Simulation summary

r²SCAN gives interstitial beryllium (Be_i) in Zr5O2N (C2/c) an E_bind (single Be interstitial) of -1.37 eV, a change in cell volume induced by one extra beryllium atom of 8.5 Å³ and a total magnetic moment of the cell with one extra Be atom relative to the pristine cell of 0.00 μ_B. r²SCAN predicts that interstitial beryllium (Be_i) in Hf12TiN7 (R-3) has an E_bind (single Be interstitial) of -0.74 eV, a change in cell volume induced by one extra beryllium atom of 9.8 Å³ and a total magnetic moment of the cell with one extra Be atom relative to the pristine cell of 0.00 μ_B. r²SCAN predicts that interstitial beryllium (Be_i) in Pd5B (P2_1/c) has an E_bind (single Be interstitial) of 0.32 eV, a change in cell volume induced by one extra beryllium atom of 9.6 Å³ and a total magnetic moment of the cell with one extra Be atom relative to the pristine cell of 0.00 μ_B. r²SCAN predicts that interstitial beryllium (Be_i) in ScNi3As2 (C2/m) has an E_bind (single Be interstitial) of -0.97 eV, a change in cell volume induced by one extra beryllium atom of 9.1 Å³ and a total magnetic moment of the cell with one extra Be atom relative to the pristine cell of 0.00 μ_B. r²SCAN predicts that interstitial beryllium (Be_i) in Zr2Ti2GaC3 (P6_3/mmc) has an E_bind (single Be interstitial) of 0.22 eV, a change in cell volume induced by one extra beryllium atom of 2.4 Å³ and a total magnetic moment of the cell with one extra Be atom relative to the pristine cell of 0.00 μ_B. r²SCAN predicts that interstitial beryllium (Be_i) in Pt3Ag2 (R-3m) has an E_bind (single Be interstitial) of 0.72 eV, a change in cell volume induced by one extra beryllium atom of 11.8 Å³ and a total magnetic moment of the cell with one extra Be atom relative to the pristine cell of 0.00 μ_B. r²SCAN gives interstitial beryllium (Be_i) in MnFe7 (I4/mmm) an E_bind (single Be interstitial) of -1.86 eV, a change in cell volume induced by one extra beryllium atom of 12.2 Å³ and a total magnetic moment of the cell with one extra Be atom relative to the pristine cell of -0.19 μ_B. r²SCAN predicts that interstitial beryllium (Be_i) in Zr4AlC3 (P6_3/mmc) has an E_bind (single Be interstitial) of 0.59 eV, a change in cell volume induced by one extra beryllium atom of 0.1 Å³ and a total magnetic moment of the cell with one extra Be atom relative to the pristine cell of 0.00 μ_B.